DFT results

an adlayer of Al(CH3) on Pt(111), 1.29 nm² cell
functional: rev-vdW-DF2
electron work function at a surface coverage of 9.3 nm⁻²: 4.27 eV
adsorbate Bader charge, averaged over the adlayer, at 9.3 adsorbates/nm²: 1.37 e
electron work function at a surface coverage of 10.1 nm⁻²: 4.30 eV
adsorbate Bader charge, averaged over the adlayer, at 10.1 adsorbates/nm²: 1.38 e

non-crystalline Si$_{3}$N$_{4}$ with 4.3 surface NH$_{2}$ and 4.3 surface NH per square nanometer, reaction N-H* + MoCl5 → N-MoCl4* + HCl at a full inhibitor layer of butylamine (bound by BuNH2 → C4H11N*; 1.7 per nm²), A = 1.16 nm² per cell
functional: rev-vdW-DF2//r2SCAN+rVV10
remark: not checked against measurements; its edge-sharing tetrahedra may be unusually reactive; its electronic state is in doubt; one patch of a glass that a learned potential made; the separated products may be too high; the slab has a lower form
reaction energy from the separated reactants to the separated products: -1.06 eV

initially bare wurtzite ZnO(10-10), after adsorbing 8.9 H per nm², reaction 1/2 H2(g) → H(surface), 1.34 nm² cell
functional: HSE06//r2SCAN+rVV10
remark: not checked against measurements
average reaction energy from zero to this coverage: -0.31 eV
average reaction energy from 6.0 per nm² to this coverage: -0.53 eV

gaseous SbCl2(OH2), name: aquadichloroantimony
functional: ωB97M-V//ωB97X-D3(BJ)
remark: not checked against measurements
IP_ad: 7.14 eV

amorphous In-Ga oxide (In:Ga = 2:1), H atom (neighbours In at 1.95 Å (which has 5 O), In at 2.14 Å (4 O), In at 2.30 Å (6 O); nearest O at 2.41 and 2.57 Å) at an O vacancy holding two H (charge 0; as two H on metals; the missing O was bonded to 4 In; nearest metals In at 2.1 Å, In at 2.2 Å, In at 2.6 Å, In at 2.6 Å and In at 3.5 Å)
functional: HSE06 on r2SCAN geometries
remark: such values missed their lab check, which had only other elements; a learned potential made the glass; the sign means little, as η is near 1
²H quadrupole coupling constant C_Q: 0.031 MHz
electric field gradient asymmetry parameter: 0.95

pre-reactive complex of the abstraction IrH(CO)$_{4}$ + OH → Ir(CO)$_{4}$ + H$_{2}$O in the gas phase, spin multiplicity 2
functional: ωB97X-D3(BJ)
entropy relative to the separated reactants at 298 K and 1 bar: -109.2 J/(mol K)
Ir–O bond length (additional bond between the reactants): 2.43 Å
Ir-O MBO (additional reactant–reactant bond): 0.37
C–O bond length (additional bond between the reactants): 2.33 Å
C-O MBO (additional reactant–reactant bond): 0.14
Σq_Hirshfeld (atoms of reactant 1): 0.29 e

Sc/Nb co-doped tetragonal HfO$_{2}$ (P42/nmc) with 6.25% Sc and 6.25% Nb on the cation sites, fully relaxed, single Hf$_{28}$Sc$_{2}$Nb$_{2}$O$_{64}$ SQS
functional: r2SCAN+rVV10
effective coordination number (ECN) of Sc: 6.2
mean bond distance of Sc to its bonded neighbours: 2.148 Å
effective coordination number (ECN) of Hf: 6.6
mean bond distance of Hf to its bonded neighbours: 2.131 Å
effective coordination number (ECN) of Nb: 4.6
mean bond distance of Nb to its bonded neighbours: 1.937 Å

MoSi2 [I4/mmm], free-standing 0.78 nm thick (001) film, 6 atomic layers, both faces Si-terminated and cut 1.29 Å above the next Mo layer, with 9.7 N atoms/nm² adsorbed in an ordered layer on the top face, 300 K, current along [010]
functional: RPBE on rescaled r2SCAN geometries
remark: not checked against measurements
conductance per unit width in the ballistic limit (Fermi energy shifted by -0.2 eV): 2.57 G₀/nm
conductance per unit width in the ballistic limit (Fermi energy shifted by -0.1 eV): 3.85 G₀/nm
conductance per unit width in the ballistic limit (Fermi energy shifted by +0.1 eV): 6.17 G₀/nm
conductance per unit width in the ballistic limit (Fermi energy shifted by +0.2 eV): 5.97 G₀/nm

gaseous GaH3(CO)⁻, doublet, anion of: carbonyltrihydridogallium
functional: ωB97X-D3(BJ)
vibrational zero-point energy: 0.689 eV
min. harmonic vib. freq.: 90 cm^-1
highest harmonic frequency ω$_{max}$: 1857 cm^-1

a-Al$_{2}$O$_{3}$ with 7.2 F/nm², reaction Al* + 3 F* + 2 HNMe2(g) → Al vacancy + AlF(NMe2)2(g) + 2 HF(g) at a top Al atom (originally bonded to 2 O and 2 F), surface area of 1.11 nm² per cell
functional: RPBE//r2SCAN+rVV10
remark: r2SCAN+rVV10 missed its lab check on which materials etch; one patch of a glass that a learned potential made; the surface is metastable, as it has a lower form
overall reaction energy per atom removed: 3.86 eV

clean W(110) surface, reaction Hthd → C11H19O2* + H* (in which further bonds part too; Hthd = 2,2,6,6-tetramethyl-3,5-heptanedione (enol)), A = 1.48 nm² per cell
functional: optB88-vdW//r2SCAN+rVV10
remark: r2SCAN+rVV10 missed its lab check on barriers
E$_{a}$ from the adsorbed state: 0.64 eV
apparent activation energy relative to the separated reactants: -2.00 eV

(CH$_{3}$)$_{3}$CNH$_{2}$ on N/Ti-terminated TiN(100)
functional: r2SCAN+rVV10//rev-vdW-DF2
remark: the same calculation in rev-vdW-DF2 missed its lab check
E$_{ad}$ (negative = bound): -1.21 eV
formation energy referenced to gas-phase CH$_{4}$, NH$_{3}$ and H$_{2}$: 1.72 eV

bare Si(100), with buckled dimers (p(2×2)), C atom (bonded to O, and to Si of the surface) of intact adsorbed CO, coverage 0.85 per nm²
functional: r2SCAN ΔSCF on r2SCAN+rVV10 geometries
remark: less sure, as electrons probably drifted into a level that the hole pulls down
binding energy E$_{b}$ of the carbon 1s level with respect to the vacuum level of the surface without adsorbates (calibrated to one measured line): 291.80 eV

thermal ALD of Ir on Ir(111) from IrCl3, then CH3CH2OH, doses: 10 Pa for 2 s then 100 Pa for 10 s, with 5 s purges
functional: a mean-field microkinetic model on RPBE//rev-vdW-DF2 (worse than guessing on published processes)
remark: this model missed its lab check; unlimited, CVD-like growth from an endless supply of gas
net number of Ir atoms deposited per unit area per cycle at 200 °C: 0.38 atoms/nm²
net number of Ir atoms deposited per unit area per cycle at 300 °C: 20 atoms/nm²
net number of Ir atoms deposited per unit area per cycle at 400 °C: 960 atoms/nm²

gas-phase dissociative ionization e⁻ + SnMe2(tBu) → SnMe(tBu)⁺ + CH3 + 2 e⁻
functional: PBE0-D3(BJ)//ωB97X-D3(BJ)
remark: not checked against measurements
thermochemical onset at 0 K: 8.74 eV

Al$_{3}$Ni [Pnma], aluminum antisite on the nickel site paired with nickel interstitial, lowest-energy configuration found
functional: RPBE + dilute-defect thermodynamics
remark: not checked against measurements
apparent activation energy of defect formation at 300 °C in the perfectly stoichiometric compound: 1.84 eV
E$_{f}$^eff (300 °C, 0.2 at.% excess Al): 1.52 eV
E$_{f}$^eff (300 °C, 0.2 at.% excess Ni): 2.08 eV

tetragonal PbTiO$_{3}$, S dopant on an O site (S$_\text{O}$), 1b site, CN = 1 (Ti), d$_{avg}$ = 1.76 Å
functional: G0W0 from r2SCAN + r2SCAN relaxation energies
remark: an unsure finite-size correction; the host's gap is unsure; not converged with the cell's size; not checked against measurements
(+6/0) CTL above the VBM: 0.52 eV

gaseous Ni(C2H4)(CO), name: carbonyl(ethylene)nickel
functional: CCSD(T)//ωB97X-D3(BJ)
remark: not checked against measurements; spin-contaminated
EA_ad: 0.32 eV
vertical photodetachment energy of the anion: 0.50 eV

alpha-quartz GeO$_{2}$ [P3$_{1}$21], oxygen divacancy (Vac$_\text{O}$–Vac$_\text{O}$), charge +1, spin 1/2, about C1 symmetry, nucleus: O with 2 Ge at 1.73 to 1.78 Å, 1.78 Å from the atom with the most spin, the lower in isotropic coupling's size of 2 such
functional: HSE
remark: this charge is never the stable one
isotropic ¹⁷O HFCC: -0.12 MHz
¹⁷O axial hyperfine parameter b with A∥ = a + 2b: -15.1 MHz
¹⁷O quadrupolar coupling constant C$_{Q}$: -7.23 MHz
asymmetry parameter η: 0.65
spin-up minus spin-down electron count in the atom's Voronoi cell: 0.082 electrons
site-projected net spin of s character (PAW sphere): 0.001 electrons

gas-phase negative-ion formation process HfCl + e⁻ → Cl⁻ + Hf
functional: CCSD(T)//ωB97X-D3(BJ)
remark: not checked against measurements; an atom's spin-orbit lowering may be too small
thermochemical onset at 0 K: 1.59 eV

oxygen vacancy (V_O) close to the interface between amorphous SiO$_{2}$ and amorphous InGaZnO$_{4}$ (model 2), distance to interface 2 = 3.4 Å, in a-InGaZnO$_{4}$, nearest neighbors 1 × Ga, 1 × In, 1 × Zn
functional: HSE
remark: one site in one model; a metastable level; the glass itself may hold the carrier; includes a wider rearrangement of the stack; a lower structure may be missing; this method missed its lab check
E$_{t}$ − E$_{v}$ (+2/+1), a-InGaZnO$_{4}$: 2.45 eV
(+2/+1) charge transition level below the CBM of amorphous InGaZnO$_{4}$: 0.17 eV
E$_{t}$ − E$_{v}$ (+2/+1), a-SiO$_{2}$: 3.19 eV
(+2/+1) charge transition level below the CBM of amorphous SiO$_{2}$: 4.28 eV

surface step AlH$_{2}$(N(CH$_{3}$)$_{2}$)* → AlH$_{2}$* + N(CH$_{3}$)$_{2}$* on the Al/Co-terminated CoAl(110) surface
functional: harmonic transition-state theory on RPBE//rev-vdW-DF2
log10 of the forward rate constant in s⁻¹ at 200 °C: -5.0
log10 of the forward rate constant in s⁻¹ at 300 °C: -2.2
log10 of the forward rate constant in s⁻¹ at 400 °C: -0.3
log₁₀(k_−1/s⁻¹), reverse step, per site with θ = 1 for each reacting adsorbate, T = 300 °C: 9.7
log10 of the reactive uptake coefficient per gas-surface collision at T = 300 °C: 0.0

the gas-phase dissociative electron attachment e⁻ + SiF2(NCO) → SiF(NCO)⁻ + F
functional: CCSD(T)//ωB97X-D3(BJ)
remark: not checked against measurements
thermochemical onset at 0 K: 3.86 eV

NiPdAs [P$\bar{6}$2m], r2SCAN-relaxed structure
functional: r2SCAN + spin-orbit coupling + Boltzmann transport with a constant relaxation time
remark: the same calculation in r2SCAN missed its lab check on Hall coefficients for a constant mean free path
295 K ordinary Hall coeff. (low field, B along a, − for electrons, + for holes): 1.95 ×10⁻¹⁰ m³/C
ordinary Hall coefficient R$_{0}$ in the low-field limit (T = 295 K, H ∥ c, negative for electrons): -1.73 ×10⁻¹⁰ m³/C
low-field ordinary Hall constant at 295 K, averaged over field directions (positive if hole-like): 0.722 ×10⁻¹⁰ m³/C

one Al atom on free-standing pristine monolayer 1H-MoS2, at 2% biaxial tension, at the transition state for passing through
functional: r2SCAN+rVV10
absolute out-of-plane displacement from the sheet mid-plane: 0.95 Å
Q$_{B}$(Al): 2.30 e
atomic moment of aluminum by Hirshfeld analysis: 0.05 μ_B
spin moment of the whole cell (N↑ − N↓): 1 μ_B
r$_{min}$(Al–S): 2.10 Å
r$_{min}$(Al–Mo): 2.44 Å

CH$_{3}$C(C)CH$_{3}$ adsorbate on Al$_{3}$Ti(110), Al-terminated
functional: rev-vdW-DF2
shortest interfacial C–Al bond, adsorbate C to surface Al: 1.97 Å
shortest interfacial C–Ti bond, adsorbate C to surface Ti: 2.32 Å
longest C–C bond in the adsorbed species: 1.51 Å

single Ta adatom on a free-standing pristine hexagonal SiO$_{2}$ bilayer
functional: rev-vdW-DF2 on r2SCAN+rVV10 geometries
remark: not checked against measurements; a lower path may be missing; assumes that the spin changes freely
through-plane migration barrier across the sheet from the deepest site: 2.83 eV

amorphous indium gallium zinc oxide with an atomic ratio of In:Ga:Zn = 2:1:1, Zn atom (bonded to 4 O at 1.89 to 2.13 Å), no defects, quench #2
functional: r2SCAN with semicore states
remark: such values missed their lab check; a learned potential made the glass
C_Q (e²qQ/h) of ⁶⁷Zn: 30.0 MHz

amorphous InGaZnO4 of low density (5.53 g/cm³), O atom (bonded to 3 Ga; 2.97 Å from the defect) at an O vacancy holding one H (charge -1; as H on metal; the missing O was bonded to 1 In, 1 Ga and 1 Zn; nearest metals Zn at 1.8 Å, In at 2.4 Å, Ga at 2.8 Å, In at 2.9 Å and Zn at 3.0 Å)
functional: LAK on r2SCAN geometries
remark: such values missed their lab check; a learned potential made the glass; metals trap two of the electrons, and in HSE06 such forms are almost never as stable as charge +1; includes a lasting rearrangement of the glass
nuclear quadrupole coupling constant C_Q of ¹⁷O: -4.22 MHz

diamond (C), substitutional Ni dopant (Ni$_\text{C}$), RTA at 300 K, q = -1, S = 3/2, n$_{def}$ = 1×10²⁰ cm⁻³, without phonon–carrier scattering
functional: HSE06 (partly with r2SCAN force constants) + T-matrix and Boltzmann transport
remark: the same calculation in r2SCAN missed its lab check on dopants that give free carriers; leaves out scattering by the defect's spin or reorientation; from a small supercell, whose images affect the defect strongly
phonon frequency f_50 at 50% of the accumulated κ$_{ph}$: 5.5 THz
MFP below which phonons contribute 50% of the lattice thermal conductivity: 820 nm

the gas-phase dissociative electron attachment e⁻ + c-C3F6O → C2F3O⁻ (SMILES F[C]1OC1(F)F) + CF3, parent molecule: hexafluoropropylene oxide
functional: ωB97M-V//ωB97X-D3(BJ)
remark: not checked against measurements
thermochemical onset at 0 K: 1.84 eV

neutral Cr atom interacting with a neutral Mo atom in vacuum, spin-polarized (unrestricted), lowest state found
functional: scalar-relativistic r2SCAN
⟨S²⟩ at 0.25 Å: 0.00
⟨S²⟩ at 0.3 Å: 2.03
⟨S²⟩ at 0.35 Å: 2.01
⟨S²⟩ at 0.4 Å: 2.00
⟨S²⟩ at 0.45 Å: 2.05
⟨S²⟩ at 0.5 Å: 1.01